{"compound": "CaCo4Sn6", "system": "thin film exposing the (001) face, slab thickness of about 9 Å, indexed in the ordered cell, Sn atoms nearest the surface replaced with Pb", "method": "HSE12s", "remark": "doubtful: this k-mesh is coarse for a metal", "electron work function [eV]": 4.07}
{"compound": "monoclinic Sr2HfTiO6", "space_group": "#12", "system": "In-for-Ti substitution, sublattice concentration 1/4", "method": "DFT-r2SCAN", "unit-cell parameter a [Å]": 9.866, "unit cell dimension b [Å]": 5.691, "c-axis lattice parameter [Å]": 5.701, "avg. dopant–NN distance (6 neighbors) [Å]": 2.106, "atomic volume change ΔΩ/Ω0 [%]": 2.201}
{"compound": "orthorhombic Mn3PtNi4", "space_group": "#65", "method": "WC", "magnetization M [μ_B/atom]": 1.60}
{"compound": "triclinic Zr4Os", "space_group": "#2", "method": "DFT-PBEsol", "bulk modulus K [GPa]": 122}
{"compound": "monoclinic GaAl2PSb2", "space_group": "#8", "method": "WC", "remark": "doubtful: it includes the strain energy of another functional's geometry", "ΔEf [eV atom⁻¹]": -0.24}
{"compound": "rhombohedral PdNiF6", "space_group": "#148", "system": "(11-20) facet, 4.9-Å-thick slab", "method": "DFT-r2SCAN", "magnetization M [μ_B/atom]": 0.25}
{"compound": "monoclinic Fe2PtCo5Ni", "space_group": "#8", "method": "MACE-MPA-0 (machine-learned potential)", "VRH shear modulus G [GPa]": 86.13, "E_Hill [GPa]": 224.9, "Γ-point frequency of the computational cell's topmost phonon branch [1/cm]": 229.8, "formation energy referenced to the C2/m phases of Fe2PtNi6 and Fe2PtCo6 [meV/atom]": 2.433, "νH": 0.305, "isotropic aggregate VP [km/s]": 5.468}
{"compound": "monoclinic ZrTi2Sn2Se10", "space_group": "#12", "system": "free-standing 2D crystal, 1 monolayer", "method": "rVV10", "theoretical Eg [eV]": 0.16}
{"compound": "monoclinic PdNi4", "space_group": "#12", "system": "(100) facet, 10.8-Å-thick slab", "method": "DFT-PBEsol", "magnetization M [μ_B/atom]": 0.60}
{"compound": "Tl2TeCl4IBr", "space_group": "I4", "method": "DFT-r2SCAN", "conduction-band effective mass [m0]": 0.83}
{"compound": "Ta4NbW11", "space_group": "P-4m2", "method": "DFT-r2SCAN", "electronic DOS in a window of about ±0.4 eV centered on the Fermi energy [states/eV per atom]": 0.449}
{"compound": "pyrochlore In2Ge2O7", "system": "Ru-for-Ge substitution, sublattice concentration 1/8", "lab value": "undoped In2Ge2O7 (C2/m): band gap = 4.43 eV", "method": "DFT-HSE06", "theoretical maximum bandgap in the neighbourhood of the Fermi energy [eV]": 2.079, "theoretical ε(lowest unoccupied) − ε(highest occupied) [eV]": 2.079, "total spin magnetic moment of the cell [μ_B]": 2}